crystal; space group; functional; remark; result
film of LiBr (110) on Cu3TaS4 (110), lattice match 2; -; r2SCAN+rVV10; -; "interfacial work of separation 0.645 J/m^2; closest atomic contact across the interface 2.32 Å; interfacial dipole -0.267 eV"
P41212 SiO2(001) on P63/mmc InSe(0001); -; r2SCAN+rVV10 with HSE06 band edges; -; "band offset VBM(SiO2) − VBM(InSe) -3.17 eV; band offset CBM(SiO2) − CBM(InSe) 3.27 eV"
P-31m Ta2N(11-2-1) on P42/mnm SnO2(101); -; r2SCAN+rVV10 with HSE06 band edges; this method failed a lab check: a barrier's change between two metals on one substrate; "electron Schottky barrier -0.237 eV; hole Schottky barrier 3.09 eV"
GaAsSb (Sb content 43.75%)/AlAs interface on a (001) GaAs substrate; -; HSE06 + SOC; -; "band offset CBM(AlAs) − CBM(GaAs0.5625Sb0.4375) -0.0893 eV; band offset VBM(GaAs0.5625Sb0.4375) − VBM(AlAs) 1.20 eV; calculated band gap of GaAs0.5625Sb0.4375 0.866 eV; calculated band gap of AlAs 1.97 eV"
NaMgF3 (010) on a t-HfO2 (100) substrate; -; r2SCAN+rVV10 with HSE06 band edges; -; "band offset VBM(NaMgF3) − VBM(HfO2) -2.65 eV; band offset CBM(NaMgF3) − CBM(HfO2) 0.655 eV"
Fm-3m ScN(100) on Pmc21 AlGaN2(010) [wurtzite (10-10)]; -; r2SCAN+rVV10; -; "interfacial work of separation 1.22 J/m^2; closest atomic contact across the interface 2.13 Å; interfacial dipole -1.16 eV"
film of SnF4 (001) on CaHI (001); -; r2SCAN+rVV10; -; "interfacial work of separation 0.278 J/m^2; closest atomic contact across the interface 3.18 Å; interfacial dipole 0.402 eV"
tetragonal Y-Hf-Zr-Al compound YHf2Zr6Al3; P4mm, no. 99; r2SCAN; -; "shear modulus 53 GPa; Young's modulus (Y) 135 GPa"
Si/Si0.25Ge0.71875Sn0.03125 interface on a (110) Ge substrate; -; HSE06 + SOC; -; "band offset CBM(Si0.25Ge0.71875Sn0.03125) − CBM(Si) 0.461 eV; band offset VBM(Si) − VBM(Si0.25Ge0.71875Sn0.03125) -0.444 eV; calculated band gap of Si 0.845 eV; calculated band gap of Si0.25Ge0.71875Sn0.03125 0.862 eV"
F-43m GaSb(110) on Fm-3m MgO(100); -; r2SCAN+rVV10; -; "interfacial work of separation 0.273 J/m^2; closest atomic contact across the interface 3.26 Å; interfacial dipole 0.104 eV"
Au3Ru/amorphous Al2O3 interface; -; r2SCAN; a learned potential made the glass; "metal work function after separation from the dielectric 5.06 eV; work of separation W_sep without relaxation 0.579 J/m^2"
Pm-3m BaZrO3(100) on P4/nmm ThOTe(001); -; r2SCAN+rVV10; -; "interfacial work of separation 0.468 J/m^2; closest atomic contact across the interface 3.25 Å; interfacial dipole 0.343 eV"